Computed values

crystal  space group  theory  formation energy [eV/atom]
SnGeSiTe$_{6}$  Cc, No. 9  r²SCAN  0.0